Simulation summary

r2SCAN+U predicts that orthorhombic La3CeO4Cl4 (No. 25) has a magnetic moment on the cerium atom of 0.94 μ_B.

r2SCAN+U gives tetragonal NaPuMo2O8 (No. 82) a magnetic moment on the plutonium atom of 4.46 μ_B.

DFT (r2SCAN) predicts that tetragonal Co3Pt (No. 139) has a magnetic moment on the platinum atom of 0.38 μ_B.

r2SCAN+rVV10 predicts that monoclinic C6H6CuN8O4 (No. 14) has a magnetic moment on the copper atom of 0.66 μ_B.

DFT (r2SCAN) gives tetragonal Ba9In4H (No. 87) a magnetic moment on the indium atom of 0.06 μ_B.

r2SCAN+U predicts that Sr10CoFe4Mo5O30 (P1) has a magnetic moment on the cobalt atom of -2.61 μ_B.

r2SCAN+U gives KFe(HSO4)(SO4)·2H2O (P1) a magnetic moment on the iron atom of 3.50 μ_B.

DFT (r2SCAN) predicts that tetragonal VPdPt2 (No. 123) has a magnetic moment on the vanadium atom of 1.64 μ_B, a magnetic moment on the palladium atom of -0.13 μ_B and a magnetic moment on the platinum atom of -0.15 μ_B.

DFT (r2SCAN) gives tetragonal Mo2MnGaN (No. 123) a magnetic moment on the molybdenum atom of -0.30 μ_B, a magnetic moment on the manganese atom of 2.72 μ_B and a magnetic moment on the nitrogen atom of -0.03 μ_B.

DFT (r2SCAN) gives cubic Mn2AuS4 (No. 227) a magnetic moment on the manganese atom of 3.59 μ_B, a magnetic moment on the gold atom of -0.11 μ_B and a magnetic moment on the sulfur atom of -0.12 μ_B.

DFT (r2SCAN) gives tetragonal FeNi6Ga (No. 123) a magnetic moment on the iron atom of 3.20 μ_B and a magnetic moment on the gallium atom of -0.03 μ_B.

r2SCAN+rVV10 predicts that triclinic RbCeCuBr6 (No. 2) has a magnetic moment on the cerium atom of 0.73 μ_B and a magnetic moment on the copper atom of -0.40 μ_B.

DFT (r2SCAN) gives monoclinic Fe2Ni6Au (No. 12) a magnetic moment on the iron atom of 3.16 μ_B and a magnetic moment on the gold atom of 0.07 μ_B.

DFT (r2SCAN) gives orthorhombic Cr2CoNi6 (No. 69) a magnetic moment on the cobalt atom of 1.79 μ_B.

DFT (r2SCAN) gives MnRhAl2 (P4/mmm) a magnetic moment on the manganese atom of 2.89 μ_B, a magnetic moment on the rhodium atom of -0.12 μ_B and a magnetic moment on the aluminum atom of -0.06 μ_B.

r2SCAN+rVV10 predicts that orthorhombic La2ZnP (No. 63) has a magnetic moment on the zinc atom of 0.05 μ_B.